Computed values

rev-vdW-DF2 with spin-orbit coupling gives a 5-layer stack of MoS2 in AbA BcB CaC BcB CaC stacking (sites lettered from the bottom, anions in capitals) (remark: not checked against measurements) a computed band gap of 0.9 eV. r²SCAN gives polar orthorhombic (Pca21) ZrO2 with Al on 6.25% of the cation sites and compensating vacancies on 1.56% of the O sites (clamped to the polar phase's (111) plane at +1% biaxial strain, in its own lowest orientation, one quasi-random Zr30Al2O63 cell) (remark: not checked against measurements) a computed band gap (counting any defect levels) of 4.0 eV. HSE06 on r2SCAN+rVV10 geometries predicts that polar orthorhombic (Pca21) ZrO2 with Ti on 6.25% of the cation sites ((111) film at +1% biaxial strain, one quasi-random Zr30Ti2O64 cell) (remark: not checked against measurements) has a computed band gap (counting any defect levels) of 4.7 eV. HSE06 on r2SCAN+rVV10 geometries gives layered hexagonal AlN doped with 8.33 cat% Nd, held flat (stress-free, one quasi-random Al44Nd4N48 cell) (remark: this method missed its lab check; 4f levels left out) a computed band gap (counting any defect levels) of 3.5 eV. r2SCAN+rVV10 gives rutile TiO₂ ((100) film clamped to the lattice of RuO2, space group Pnn2) (remark: not checked against measurements) a computed band gap of 2.4 eV. r²SCAN gives P42/nmc tetragonal ZrO₂, Gd on 6.25% of cation sites, compensating O vacancies on 1.56% of O sites (clamped to the polar phase's (111) plane at -1% biaxial strain, in its own lowest orientation, one quasi-random Zr30Gd2O63 cell) (remark: not checked against measurements; 4f levels left out) a computed band gap (counting any defect levels) of 4.5 eV. HSE06 on r2SCAN+rVV10 geometries predicts that wurtzite Al0.75Sc0.25N with B on 8.33% of the cation sites ((0001) film at -3% biaxial strain, one quasi-random Al32Sc12B4N48 cell, lowest unconstrained path found for polarization reversal in 48 formula units) has a computed band gap (at the transition state) of 4.4 eV. HSE06 on r2SCAN+rVV10 geometries gives Pca2₁ HfO₂ with 9.38% Ti on the cation sites (stress-free, one quasi-random Hf29Ti3O64 cell, uniform polarization reversal with the polar and spacer layers swapping roles) a computed band gap (at the transition state) of 5.1 eV. HSE predicts that the tetragonal (P42/nmc) phase of HfO₂ with cation-site La on 3.12% of cation sites and anion-site F on 1.56% of anion sites (stress-free, one quasi-random Hf31LaO63F cell) (remark: not checked against measurements; the tetragonal cell is distorted, and is tetragonal only on average) has a computed band gap (counting any defect levels) of 6.3 eV. HSE06 on r2SCAN+rVV10 geometries gives a rutile (001) TiO₂/ZrO₂ SL (1 and 1 cation planes in turn, stress-free, space group Cmc21) (remark: not checked against measurements) a computed band gap of 4.2 eV. HSE06 on r2SCAN+rVV10 geometries predicts that anatase-type TiO₂ doped with 1 Ti-site Sc and 1 O-site F per 16 formula units (lowest arrangement found, stress-free, space group Pmm2) (remark: not checked against measurements) has a computed band gap of 3.7 eV. HSE gives (Li, Sc)-codoped w-ZnO with Li on 4.17% and Sc on 4.17% of cation sites (stress-free, one quasi-random Zn44Li2Sc2O48 cell) (remark: this method missed its lab check) a computed band gap (counting any defect levels) of 2.7 eV.